Calculated properties

compound; symmetry; functional; occupation n_5d per La atom; centroid of the occupied La 5d PDOS (E_VBM = 0) [eV]; occupation n_4f per La atom; centroid of the occupied La 4f PDOS (E_VBM = 0) [eV]; occupation n_5d per Au atom; centroid of the occupied Au 5d PDOS (E_VBM = 0) [eV]
orthorhombic lanthanum gold oxide LaAuO₂; Immm, No. 71; DFT (r2SCAN); 1.2; -3.49; 0.2; -2.42; 9.4; -3.24